DFT results

## GaP in F-43m, P PKA, bonded to 4 Ga, 144-atom cell at 0 K, kicked about 3° off [110], 33° from pointing at a bonded neighbour, on a line that passes 0.2 Å from the P atom 3.9 Å ahead, one trajectory after a recoil of 18.8 eV
r2SCAN molecular dynamics results
residual Ga vacancy count: 0.00
residual P vacancy count: 1
final count of defect atoms (interstitials + shifted atoms + antisites): 2
number of atoms relocated to another lattice site of their own species: 0.00
final PKA displacement: 4.8 angstrom